Crystal & Symmetry & Theory & CBM effective mass [m_0] \\
\hline
Rb$_2$Se$_5$ & #12 & MGGAC & 0.88 \\